Computed values

## scandium ruthenium carbide (Sc₃RuC₄) (Immm, #71), (100)-oriented surface, 4.9 Å slab
PBEsol results
work function: 3.6 eV

## wurtzite beryllium oxide(10-10), 4.7 Å slab
LDA results
electron affinity: 1.7 eV
experimental value: BeO (P63mc): electron affinity 1.5 eV

## indium gallium aluminum sulfide (In₂GaAlS₆) (R3, #146)
PBEsol results
volume: 20 Å³/atom

## LaYV2O8 (I-4m2)
PW91 results
volume: 15 Å³/atom

## tin platinum selenide (SnPtSe₄) (P-3m1, #164), Fe-on-Sn substitution, 1 out of 4
PBE results
remark: doubtful
density of states within about 0.4 eV of the Fermi level: 0.311 states/eV per atom

## thorium gallium silicide (ThGaSi) (I-4m2, #119), neutral Th vacancy (next to 4 Ga and 8 Si), 30 atoms per supercell
r2SCAN results
mean outward shift of the defect site's first shell of neighbours: -0.056 Å
largest shift of a host atom: 0.167 Å

## ScGe (Cmcm), (010) surface, 15.2 Å film
PBE results
surface energy: 1.0 J/m2

## CrGeTe₂(10-10) (P-3m1, #164), 14.4 Å slab
PBE results
mean distance to the nearest neighbour: 2.830 Å
distance between the film's outermost nuclei: 13.37 Å
shortest distance between two atoms: 2.744 Å

## wurtzite silicon carbide, P-on-C substitution, 1 out of 24
SevenNet-l3i5 (machine-learned potential) results
substitution energy: 1.4 eV

## chalcopyrite magnesium silicon nitride(110) (I-42d, #122), 6.5 Å slab
TPSS results
ionization potential: 5.2 eV

## YFeNi₄ intermetallic (P-6m2, #187)
r2SCAN results
density of states within about 0.4 eV of the Fermi level: 0.804 states/eV per atom
spin polarisation near the Fermi level: -55.44 %
largest spin moment on one atom: 2.910 μB

## B20 cobalt monosilicide, Zn-on-Co substitution, 1 out of 16
r2SCAN results
remark: doubtful: the moment doesn't fit the electron count, so bands are partly filled on this k-mesh
net spin moment of the cell: 0.545 μB
largest spin moment on one atom: 0.069 μB